Calculations on KCd₂P₃O₁₀ (#11) with r²SCAN yield an avg. Bader charge (K) of 0.90 e, an avg. Bader charge (Cd) of 1.46 e, an avg. Bader charge (P) of 3.87 e and an avg. Bader charge (O) of -1.54 e.
Calculations on CsRbBeF4 (P21/m) with r²SCAN yield an avg. Bader charge (Cs) of 0.93 e, an avg. Bader charge (Rb) of 0.90 e, an avg. Bader charge (Be) of 1.77 e and an avg. Bader charge (F) of -0.90 e.
Calculations on DyCo₆Ge₆ (#191) with r²SCAN yield an avg. Bader charge (Dy) of 1.52 e, an avg. Bader charge (Co) of -0.14 e and an avg. Bader charge (Ge) of -0.12 e.
Calculations on NaMoSiO₅ (#15) with r2SCAN+U yield an avg. Bader charge (Na) of 0.90 e, an avg. Bader charge (Mo) of 2.77 e, an avg. Bader charge (Si) of 3.32 e and an avg. Bader charge (O) of -1.40 e.
With r2SCAN+U, we obtain for KSrPuBr₆ (#163) an avg. Bader charge (K) of 0.87 e, an avg. Bader charge (Sr) of 1.60 e, an avg. Bader charge (Pu) of 1.96 e and an avg. Bader charge (Br) of -0.74 e.
With r2SCAN+rVV10, we obtain for Gd₂TeS₂ (#164) an avg. Bader charge (Gd) of 1.89 e, an avg. Bader charge (Te) of -1.24 e and an avg. Bader charge (S) of -1.27 e.
Calculations on Na₂Pb₃ThSe₆ (#12) with r2SCAN+rVV10 yield an avg. Bader charge (Na) of 0.86 e, an avg. Bader charge (Pb) of 0.97 e, an avg. Bader charge (Th) of 2.21 e and an avg. Bader charge (Se) of -1.14 e.
Calculations on Cu₃TiF₈ (#1) with r2SCAN+U yield an avg. Bader charge (Cu) of 1.03 e, an avg. Bader charge (Ti) of 2.57 e and an avg. Bader charge (F) of -0.71 e.